[PBEsol] SrScP in P4/nmm, substitutional Cl on the P site, 1 of 8 replaced: substitution energy = 0.52 eV
[r²SCAN] Rh2PtNi in P4/mmm, substitutional Co on the Ni site, 1 of 8 replaced: substitution energy = -0.16 eV
[LDA] InGa2P3 in Pm, substitutional As on the P site (site 6 of 6), 1 of 12 replaced (remark: doubtful: it includes the strain energy of another functional's geometry): substitution energy = 0.15 eV
[r2SCAN+D3(BJ)] Ta3TeI7 in P63mc, Br substituting for I (site 2 of 3), 1 in 28: substitution energy = -0.59 eV